Computed values

[PBEsol with spin-orbit coupling] 1L Ga2SSe2 (α-In2Se3 prototype, bottom→top S-Ga-Se-Ga-Se), relaxed from a polar start, fourfold metal below and sixfold above (remark: not checked against measurements): valence band edge position E_V relative to E_vac above the slab (at 0.28 of the path from Γ to M) = -5.854 eV, vacuum-aligned CBM at the Gamma point (top-side vacuum reference) = -5.179 eV
[HSE06 on r2SCAN+rVV10 geometries] HfO2 in the tetragonal P42/nmc structure with Y replacing 6.25% of the cations, charge-balanced by vacancies on 1.56% of the O sites, clamped to the polar phase's (001) plane at 0% biaxial strain, in its own lowest orientation, one quasi-random Hf30Y2O63 cell (remark: not checked against measurements; the tetragonal cell is distorted, and is tetragonal only on average): highest occupied electronic level measured from that of the polar Pca2_1 film, with energies lined up at the anions = -0.03 eV, conduction-band-minimum shift from the polar Pca21 film's value, anion-aligned = 1.11 eV
[DFT (r2SCAN)] N at the Σ13 (510)[001] symmetric tilt grain boundary in bcc W, most stable site, one solute atom per 0.77 nm²: minimum N-W distance from the solute = 1.92 Å, Bader charge of the N solute = -1.53 e, Voronoi atomic volume of segregated N = 12.3 Å3
[r2SCAN+rVV10] (Sc, V):HfO2, antipolar orthorhombic Pbca, Sc/(all cations) = 6.25%, V/(all cations) = 6.25%, stress-free, one quasi-random Hf28Sc2V2O64 cell (remark: not checked against measurements): relative energy with respect to the ferroelectric Pca2_1 phase = -10.2 meV per formula unit
[RPBE//rev-vdW-DF2] elementary step CH2CH* → CH2* + CH* on the Al-terminated D0₂₃-ZrAl3(110) slab (remark: not checked against measurements): reaction energy relative to isolated adsorbed species, without coadsorbate interactions = -0.30 eV
[PBEsol ΔSCF on r2SCAN+rVV10 geometries] clean monoclinic HfO2(001) surface, C atom (bonded to 2 H, C and Ga, and to Hf of the surface) of intact adsorbed GaEt3, coverage 0.95 per nm² (remark: not checked against measurements; the surface is metastable, as it has a lower form): C 1s CLS relative to C bonded to 2 H, C and Ga in gas-phase TEGa = -0.24 eV
[r2SCAN+rVV10] (0001)-oriented β-Si3N4 with 6.0 NH2 and 6.0 NH surface species per nm², band of the symmetric N-H stretch of NH2 bonded to Hf (one mode per cell) at the reacting site before the step N-Hf(NH2)(NMe2)2* + NH3 → N-Hf(NH2)2(NMe2)* + HNMe2 (earlier: Hf(NMe2)4 binds at N-H and loses NMe2 as HNMe2, then NH3 replaces the grafted group's NMe2 with NH2, releasing HNMe2), 1.5 nm² cell: average interatomic distance in the bonds that stretch = 1.014 Å, Cartesian interatomic force constant along the bond = 41.1 eV/Å²
[DFT (r2SCAN)] MgZnO2 (Pmc21) with Ga on 6.25% of the Zn sites (1.3×10²¹ cm⁻³), ordered alloy, periodic array of neutral dopants, at the undoped r2SCAN lattice, no spin-orbit coupling (remark: not checked against measurements): number of conduction-band electrons per donor = 1
[HSE06 (partly with r2SCAN force constants) + T-matrix and Boltzmann transport] C [Fd-3m], interstitial Fe, charge +2, no free-carrier scattering, 1e20 defects/cm³ (remark: the same calculation in r2SCAN missed its lab check on dopants that give free carriers; from a small supercell, whose images affect the defect strongly): suppression of the phonon thermal conductivity at 300 K = 88 %, excess thermal resistivity at 300 K = 2.7 m K/kW
[r2SCAN ΔSCF on r2SCAN+rVV10 geometries] Ru(0001) surface with a 1/4 ML p(2×2) oxygen adlayer in hcp hollow sites, C atom (bonded to 2 H and 2 F) of intact adsorbed CH2F2, coverage 0.99 per nm² (remark: not checked against measurements): vacuum-referenced C 1s binding-energy shift (work function of the adsorbate-free surface added) vs. gas-phase CH2F2 (C bonded to 2 H and 2 F) = -1.85 eV, initial-state ΔBE of C 1s (reference: C bonded to 2 H and 2 F in CH2F2 vapor, work function of the adsorbate-free surface added) = 0.71 eV, final-state (screening) part of the C 1s shift (relative to C bonded to 2 H and 2 F in gaseous CH2F2, after adding the adsorbate-free surface's work function) = -2.56 eV
[ωB97M-V/C-PCM//B3LYP-D4] Ge-O bond scission by aqueous OH⁻ in GeF3-OSi(OH)3 (a model cluster for Ge silicate), 3 further explicit waters, etchant at 1 mol/L, an alternative to the lowest path found, associative path (remark: this method missed its lab check; rough, as a constrained structure stands in for a saddle): overall free-energy barrier ΔG‡ (25 °C, largest climb from the reactants or any earlier minimum) = 45.9 kJ mol⁻¹
[RPBE//rev-vdW-DF2] the reaction Al(CH3)3* → Al(CH3)2* + CH3* on Mo(110) precovered with 5.3 I per nm², 1.12 nm² cell (remark: getting through the layer probably has a higher barrier; DFT didn't follow the whole path): transition-state energy referenced to the vapour-phase reactant = 1.46 eV
[DFT (r2SCAN)] non-crystalline In-Ga oxide of metal composition In:Ga = 3:1, In atom (with a share of the trapped electrons; neighbours O at 2.08, 2.12, 2.17, 2.26 and 2.28 Å; nearest metal In at 2.71 Å; 2.68 Å from the defect) at interstitial H (charge -1; as a hydroxyl; nearest metals In at 2.4 Å, Ga at 2.6 Å, In at 2.6 Å, In at 2.7 Å and In at 2.8 Å) (remark: not checked against measurements; a learned potential made the glass; it may ionize in a larger cell; metals trap two of the electrons, and in HSE06 such forms are almost never as stable as charge +1; without the cell's charged background, about 0.2 eV higher per unit of positive charge; with the core hole its sign may differ): initial-state In 1s core-level binding energy shift relative to the In average in the defect-free film = -0.22 eV, initial-state In 1s core-level binding energy shift relative to the same atom in the defect-free structure = 0.14 eV
[r2SCAN with HSE06 band edges] Aurivillius-phase SrBi2Ta2O9 [Cmc21], Cr replacing Ta, in the growth that favours it most, with chemical potentials relative to the elements of -4.07 eV for Cr and -7.97 eV for Ta (remark: not checked against measurements): defect formation energy at the valence band maximum (q = +1) = -0.02 eV, defect formation energy at the valence band maximum (q = 0) = 1.20 eV, defect formation energy at the valence band maximum (q = -1) = 2.98 eV, defect formation energy at the valence band maximum (q = -2) = 4.97 eV
[a collision-limit estimate on ωB97M(2)//PBE0-D3(BJ)] gas-phase reaction Ga(SiH3)Cl2 → Ga(SiH3)Cl + Cl (remark: not checked against measurements): log10(k∞,max/s⁻¹) at 200 °C = -29.0, log10(k∞,max/s⁻¹) at 300 °C = -20.9, log10(k∞,max/s⁻¹) at 400 °C = -15.3
[RPBE+D4] diffusion of the interstitial O along the coincidence interface of Si-terminated CoSi2(111) with two sheets of graphene, matched at 3:7 surface cells, rotated by 10.9°, graphene strained by 0.1% and 0.1% (remark: the same calculation in r2SCAN missed its lab check; an idealized interface): migration activation energy E_a,m parallel to [-101] = 0.48 eV, migration activation energy E_a,m parallel to [1-21] = 0.48 eV, lowest-direction migration energy relative to bulk = -0.40 eV, migration barrier in the easiest direction minus the bulk's, plus the segregation energy = -2.23 eV
[DD-PBE0 on HSE06 geometries] alpha-Al2O3, N replacing O adjacent to Y replacing Al, charge 0, spin 1/2, about C1 symmetry: spin population summed over all Al atoms = 0.00 electrons, spin population summed over all N atoms = 0.85 electrons, spin population summed over all O atoms = 0.12 electrons, spin population summed over all Y atoms = 0.03 electrons
[DFT (r2SCAN)] amorphous InGaZnO_x (In/Ga/Zn molar ratio 1/4/1), O atom (bonded to 1 In, 2 Ga and 1 Zn; 2.82 Å from the defect) at interstitial H (charge -1; as H on metal; nearest metals In at 1.9 Å, In at 2.1 Å, Ga at 2.8 Å, In at 3.0 Å and Ga at 3.0 Å) (remark: not checked against measurements; a learned potential made the glass; usually not the lowest form at this charge; without the cell's charged background, about 0.2 eV higher per unit of positive charge; with the core hole its sign may differ): initial-state O 1s core-level binding energy shift relative to the O average in the defect-free film = 0.34 eV, initial-state O 1s core-level binding energy shift relative to the same atom in the defect-free structure = -0.23 eV
[DFT (r2SCAN)] α-Ga2O3 (R-3c) with Cl on 4.17% of the O sites (2.6×10²¹ cm⁻³), periodic array of neutral dopants, at the undoped r2SCAN lattice, no spin-orbit coupling (remark: not checked against measurements): Fermi energy measured from the bottom of the conduction band = 1.761 eV
[LAK ΔSCF on r2SCAN geometries] amorphous InGaZnO_x (In/Ga/Zn molar ratio 3/1/1), Zn atom (neighbours O at 1.90, 1.91 and 1.94 Å; nearest metal In at 2.97 Å; 3.68 Å from the defect) at interstitial H (charge +1; as a hydroxyl; nearest metals Ga at 2.4 Å, In at 2.6 Å, In at 2.7 Å, Zn at 2.8 Å and In at 3.0 Å) (remark: not checked against measurements; a learned potential made the glass; without the cell's charged background, about 0.2 eV higher per unit of positive charge): Zn 2p BE shift vs. mean Zn BE of the defect-free film = 0.45 eV
[HISS] interstitial O near the interface of orthorhombic Hf0.5Zr0.5O2(100) on amorphous Al2O3, 0.6 Å into the orthorhombic Hf0.5Zr0.5O2 from interface 1, bonded to 1 Hf + 1 O + 1 Zr at charge 0, bonded to 2 Al + 1 Hf + 1 Zr at charge -2 (remark: one site in one model; the defect moves or rebonds away from this site; its depth differs with its charge; the same calculation in HSE06 missed its lab check): defect effective U parameter centered on charge state -1 = -0.99 eV
[ωB97M-V/SMD//B3LYP-D4] the third transition state in the aqueous cleavage of the Si-N bond of Si(OSi(OH)3)(OH)2-NHSiH3 (a cluster model of nitride with silica on it) by OH⁻ with N(CH3)4⁺, 3 further explicit waters, etchant at 1 mol/L, its parts already together, associative path; at this point: Si-N breaks: Wiberg bond index of the Si–N bond to the leaving group = 0.19, IAO-derived charge of the silicon center = 1.89 e, intrinsic atomic orbital (IAO) charge of the departing nitrogen = -0.97 e
[RPBE on rescaled r2SCAN geometries] Ru2Al3 [I4/mmm], freestanding [110]-oriented nanowire, 0.44 nm in diameter,, 5 atoms per repeat, as Al3Ru2 (remark: functionals differ widely on its moments; its moments gain little, and may vanish with more k-points): largest local magnetic moment on any atom = 0.26 μ_B, algebraically smallest magnetic moment on any atom (largest moment defined as positive) = -0.01 μ_B, Σμ_i over all atoms in the 5-atom cell = 0.44 μ_B
[LDA on r2SCAN+rVV10 geometries] freestanding Hf0.5Zr0.5O2 membrane with (100) faces and 8 cation layers, derived from the tetragonal P42/nmc polymorph, indexed on a 3.6 × 3.6 × 5.2 Å cell, Hf and Zr in alternate planes, with 1 HF taken up on each face per 37 Å² cell (remark: not checked against measurements; it may have no barrier to the lower form; only metastable): surface energy (mean of both faces, relative to the crystal and free HF at 0 K) = 0.5 J/m², relative energy (references: bulk monoclinic P21/c and free HF, 0 K) = 231.8 meV per cation
[LDA on r2SCAN+rVV10 geometries] shorted FeCAP made of (001)-oriented Pca21 HfO2 and Mo(110) electrodes, 8 cation planes thick, bcc Mo strained to fit the film, abrupt single-domain model, polarization counted from cubic fluorite, with 1/2 H added for each outermost cation at its top interface (remark: not checked against measurements; such voltages were far off in lab checks, mostly with the wrong sign): built-in potential difference at zero D field (electron SBH, top minus bottom) = -0.10 V
[HSE06 on r2SCAN geometries] amorphous In-Ga-Zn oxide (In:Ga:Zn = 2:3:1), Zn atom (bonded to 5 O at 1.88 to 2.50 Å), defect-free, quenched sample 4 (remark: such values missed their lab check; a learned potential made the glass): C_Q(⁶⁷Zn) = -24.2 MHz
[HSE06 ΔSCF on r2SCAN+rVV10 geometries] dimerized Ge(100) (2×1) fully covered by SH/H pairs, one per dimer, with the SH groups in line along one side of the row, surface S atom (bonded to Ge, and to Hf of the adsorbate; accepting an H bond from S; 0.1 Å below the adsorbate-free surface's top heavy atom) beside the adsorbed product of the step S-H* + Hf(NMe2)4 → S-Hf(NMe2)3* + HNMe2, coverage 0.78 per nm² (remark: its lab check passed, but had no case like this; the product may have lower forms): S 2p3/2 binding energy (referenced to the vacuum level of the adsorbate-free surface, calibrated to one measured line) = 166.06 eV
[r2SCAN+rVV10] isolated W atom adsorbed on Cu(100) covered by two pseudomorphic Zn overlayers (remark: this method missed its lab check on metal adatoms; a lower site may have been missed; probably depends on the cell's size; functionals disagree on its spin; the added element's arrangement is assumed; one such structure, met by chance): ΔE_ads relative to the free atom, after incorporation into or rearrangement of the surface = -6.520 eV
[r2SCAN+rVV10] cluster of 3 tungsten atoms on a silanized, (101)-oriented α-cristobalite SiO2 substrate with 2.4 trimethylsilyloxy and 2.4 OH groups per square nanometre, lowest flat-lying form (remark: may include a change of the surface itself; an atom lies within the surface; the flat form isn't level): shortest W-W internuclear distance in the cluster = 2.23 Å, shortest interatomic distance to H in the surface = 2.29 Å, cluster charge by Bader (QTAIM) partitioning = 0.35 e, Σm_Hirshfeld over the cluster atoms (spin only) = 0.0 μ_B, metal–support adhesion energy of the whole cluster, with the free cluster held in its adsorbed shape (positive if bound) = 1.84 eV
[LAK on r2SCAN geometries] non-crystalline In-Zn oxide of metal composition In:Zn = 5:1, O atom (bonded to 2 In and 1 Zn; to 3 In and 1 Zn without the defect; 3.68 Å from the defect) at interstitial H (charge +1; as a hydroxyl; nearest metals Zn at 2.5 Å, Zn at 2.5 Å, In at 2.7 Å, In at 2.7 Å and In at 2.8 Å) (remark: such values missed their lab check; a learned potential made the glass): NQCC C_Q for ¹⁷O = -2.37 MHz
[harmonic transition-state theory on optB88-vdW//rev-vdW-DF2] surface reaction SiHI2* → SiI2* + H* on CsCl-type RuSi (110), Ru/Si-terminated, carrying 14.4 F per nm² beforehand, 0.97 nm² cell (remark: the same calculation in rev-vdW-DF2 missed its lab check on clean surfaces' barriers; the surface itself rearranges; the layer rearranges into a lower form than its reference; an adsorbed state may be short-lived; the layer has a lower arrangement that the search missed; the search may have missed a lower arrangement of the layer; may include a further rebuilding of the surface; the layer is metastable; only an estimate, as no saddle converged; may be too fast, as any rise to the separated fragments isn't counted): log₁₀(k_−1/s⁻¹), reverse step, per site with θ = 1 for each reacting adsorbate, T = 300 °C = 3.3
[HSE06 on r2SCAN geometries] non-crystalline In-Ga oxide of metal composition In:Ga = 1:5, Ga atom (bonded to 5 O; 2.44 Å from the defect) at interstitial H (charge -1; as a hydroxyl; nearest metals Ga at 2.4 Å, Ga at 2.5 Å, Ga at 2.5 Å, Ga at 2.7 Å and Ga at 2.8 Å) (remark: such values missed their lab check; a learned potential made the glass; metals trap two of the electrons, and in HSE06 such forms are almost never as stable as charge +1): ⁷¹Ga NMR quadrupolar coupling parameter C_Q = -26.7 MHz